{"formula": "tetragonal AgZn2InTe4", "sg": "I-42m, no. 121", "xc": "HSE06+D3", "net moment [μB per atom]": 0.00}
{"formula": "hexagonal Mg2IrGa", "sg": "P6_3/mmc, no. 194", "xc": "DFT (r2SCAN)", "net moment [μB per atom]": 0.00}